DFT results

[r²SCAN] tetragonal Zn5TeSe4 in I-4m2, (100)-oriented surface, Zn5TeSe4 termination above Zn5TeSe4: mean in-plane tensile surface stress = 0.3 N/m
[r²SCAN] hexagonal Nb4MnS8 in P6_3/mmc, (10-10)-oriented surface, a half layer of Nb termination above 2 S: mean in-plane tensile surface stress = 1.1 N/m
[r2SCAN+U] orthorhombic FeZnF4 in Cmmm, (010)-oriented surface, F termination above ZnFeF2: mean in-plane tensile surface stress = 0.6 N/m
[r²SCAN] monoclinic lanthanum pentaphosphide in P2_1/m, (001)-oriented surface, La termination above 2 P: mean in-plane tensile surface stress = -1.1 N/m
[r²SCAN] NaCl-type yttrium monoselenide, (111)-oriented surface, a half layer of Se termination above Y: mean in-plane tensile surface stress = 1.3 N/m
[r²SCAN] tetragonal Ru2GdGe2 in I4/mmm, (103)-oriented surface, Ru termination above Ge: mean in-plane tensile surface stress = 0.8 N/m
[r2SCAN+rVV10] orthorhombic AlHg2CuTe4 in Pmn2_1, (010)-oriented surface, Hg2Te2 termination above CuAlTe2: mean in-plane tensile surface stress = 0.2 N/m
[r²SCAN] monoclinic TiCu2Te3 in C2/m, (20-1)-oriented surface, Te termination above Te and Ti: mean in-plane tensile surface stress = 0.5 N/m
[r²SCAN] monoclinic SnSrSiS4 in P2_1/m, (001)-oriented surface, Sn termination above S: mean in-plane tensile surface stress = -0.4 N/m
[r²SCAN] tetragonal dizirconium silicide in I4/mcm, (101)-oriented surface, Zr termination above Si: mean in-plane tensile surface stress = 1.9 N/m
[r²SCAN] MgCu4Sn-type Ni4MgLa, (100)-oriented surface, a half layer of La termination above 2 Ni: mean in-plane tensile surface stress = 2.4 N/m
[r2SCAN+U] monoclinic Mn3Cu2O8 in C2/m, (31-1)-oriented surface, O termination above MnO2: mean in-plane tensile surface stress = 1.0 N/m
[r²SCAN] tetragonal RhNi2Fe in P4/mmm, (111)-oriented surface, RhNi2Fe termination above RhNi2Fe: mean in-plane tensile surface stress = 1.9 N/m
[r²SCAN] cubic Be13Tm in Fm-3c, (100)-oriented surface, a half layer of Tm termination above 2 Be: mean in-plane tensile surface stress = 1.1 N/m
[r²SCAN] K2SrCr2O8 in R-3m, (01-15) surface, ending in O over 2 O: mean in-plane tensile surface stress = 0.3 N/m
[r²SCAN] Y2MgFeC in P4/mmm, (110) surface, ending in half a plane of Y over MgFeC: mean in-plane tensile surface stress = 0.7 N/m
[r2SCAN+rVV10] triclinic KC6O3NH2Cl2 in P-1, (010)-oriented surface, O termination above H: mean in-plane tensile surface stress = 0.0 N/m
[r²SCAN] Ca3Pd2 in R-3, (11-26) surface, ending in Ca (out of Ca3Pd) over Ca2Pd (out of Ca3Pd) and Ca3Pd4: mean in-plane tensile surface stress = 0.6 N/m
[r²SCAN] monoclinic Ag2SrSiSe2S2 in C2, (100)-oriented surface, Ag termination above SeS: mean in-plane tensile surface stress = 1.4 N/m
[r²SCAN] GdNiSb2 in P4/nmm, (101) surface, ending in Sb over NiSb: mean in-plane tensile surface stress = 1.5 N/m
[r2SCAN+rVV10] SnSO4 in Pnma, (101) surface, ending in half a plane of Sn over 2 O: mean in-plane tensile surface stress = -0.2 N/m
[r2SCAN+rVV10] RbYbS2 in R-3m, (10-11) surface, ending in half a plane of Rb over S: mean in-plane tensile surface stress = 0.5 N/m
[r2SCAN+rVV10] ZnSnBi2 in I-42d, (101) surface, ending in half a plane of Bi over Zn: mean in-plane tensile surface stress = 1.0 N/m
[r²SCAN] MnFe2AuN in P4/mmm, (101) surface, ending in half a plane of MnFe over FeAuN: mean in-plane tensile surface stress = 0.7 N/m